Simulation summary

Compound, Symmetry, System, Method, Result
Sr2ZnBi2, Ibam, "La replacing Sr, dopant: La, 25%", PBE, lattice constant a 6.988 Å; lattice constant b 13.88 Å; lattice constant c 6.932 Å; mean distance from the doped site to its 8 nearest neighbours 3.386 Å; change in volume per atom -2.329 %
NaLiSiH6, F-43m, -, r2SCAN, lattice constant a 6.976 Å
Mg3VN3, Cmcm, "O substituting for N (5-fold site), 1 in 12", PBEsol, lattice constant a 7.705 Å; lattice constant b 9.649 Å; lattice constant c 4.440 Å; mean distance from the doped site to its nearest neighbour 1.909 Å; change in volume per atom -0.072 %
HgZnS2, P3m1, "Ga substituting for Hg, 25% Ga", PBEsol, lattice constant a 3.917 Å; lattice constant c 6.605 Å; mean distance from the doped site to its 4 nearest neighbours 2.357 Å; change in volume per atom -1.239 %